Simulation summary

O/ZrSi<sub>2</sub>(021) with Si termination, O present as an atomic layer (axes c < a < b, 4.9 O atoms/nm²) was studied in BEEF-vdW on rescaled rev-vdW-DF2 geometries (remark: the same calculation in rev-vdW-DF2 missed its lab check on pure metals), where its average O adsorption energy referenced to gaseous H<sub>2</sub>O less H<sub>2</sub>, negative if exothermic equals -1.20 eV.